Calculated properties

formula  system  method  remark  optical dielectric constant ε_opt (E ∥ a)  b-axis optical permittivity  electronic (ion-clamped) permittivity along c
rutile-structured TiO₂  (001) film, +1% epitaxial strain, I212121 phase, parent rutile axes a ≤ b  PBEsol on r2SCAN+rVV10 geometries  this method missed its lab check; its symmetry isn't settled  7.17  7.17  8.81
rutile-structured TiO₂ with 2 scandium substituted for titanium and 1 missing oxygen atom per 12 formula units  lowest-energy config. found, stress = 0, SG Pm, ideal rutile axes a ≤ b  LDA  the same calculation in PBEsol on the r2SCAN+rVV10 structure missed its lab check; the rutile cell can't hold a distortion that may lower it  6.33  6.33  7.11
TiO₂/ZrO₂ superlattice (rutile phase, (100) stacking)  alternating 1 and 3 cation layers, zero stress, space group P2, axes of the ideal rutile cell  PBEsol  the same calculation in PBEsol on the r2SCAN+rVV10 structure missed its lab check  5.30  5.32  5.69
TiO₂ (rutile phase, 8-f.u. supercell, 1 Ti replaced with Si)  coherent (110) epitaxy on MoO₂, film symmetry Cm, indexed on the ideal rutile cell with a ≤ b  PBEsol on r2SCAN+rVV10 geometries  this method missed its lab check; for one orientation of the dopants  5.99  5.99  7.65
Be-doped rock-salt MgO (1 Be replacing Mg in 16 formula units)  (111) film at -2% biaxial strain, space group Cm, pseudocubic axes a ≤ b ≤ c  LDA  the same calculation in PBEsol on the r2SCAN+rVV10 structure missed its lab check  3.11  3.11  3.11
perovskite-type SrTiO₃ in which zirconium replaces 1 of the titanium atoms in 4 formula units  (111) film, -2% epitaxial strain, P1 phase, pseudocubic setting a ≤ b ≤ c  LDA  the same calculation in PBEsol on the r2SCAN+rVV10 structure missed its lab check; for one orientation of the dopants  5.79  5.80  5.71
rutile-structured TiO₂ with 1 magnesium substituted for titanium and 1 missing oxygen atom per 8 formula units  lowest-energy config. found, (110) film strained to match SnO₂, s.g. P1, ideal rutile axes a ≤ b  LDA  the same calculation in PBEsol on the r2SCAN+rVV10 structure missed its lab check; for one orientation of the dopants  5.64  5.78  6.16
(110)-oriented SrTiO₃/BaTiO₃ perovskite superlattice  1 and 3 cation planes in turn, stress-free, space group Pm, pseudocubic axes a ≤ b  PBEsol on r2SCAN+rVV10 geometries  this method missed its lab check  5.99  5.99  6.09